Computed values

formula, case, method, remark, result
reaction Ti(N(CH3)2)(NH3)(Cp)* → Ti(HN(CH3)2)(NH2)(Cp)* on N/Ti-terminated TiN(100), -, rev-vdW-DF2, this method puts whole depositions too far uphill, Δ_rE for separately adsorbed species -0.01 eV
isolated neutral Sr–Hf diatomic system, "lowest electronic state found, relative to the separate atoms", scalar-relativistic CCSD(T), not checked against measurements, interaction energy at a separation of 0.45 Å 4484.5 eV; interaction energy at a separation of 0.5 Å 3206.4 eV; interaction energy at a separation of 0.6 Å 1673.2 eV; interaction energy at a separation of 0.7 Å 943.9 eV; interaction energy at a separation of 0.8 Å 567.7 eV; interaction energy at a separation of 0.9 Å 353.3 eV